Calculations on rhombohedral Pb₂HfSnO₆ in R3, no. 146 with a calculation of effective masses (r²SCAN on HSE06's structure, without spin-orbit coupling) yield a VB1–VB2 splitting at the VBM of 0.52 eV.
Calculations on triclinic magnesium molybdate (MgMoO₄) in P1̄, no. 2 with r²SCAN+rVV10 yield a volumetric mass density of 3.60 g cm⁻³, a signed distance to the hull of all other phases (positive above) of 20 meV atom⁻¹ and a cohesive energy of 5.71 eV per atom.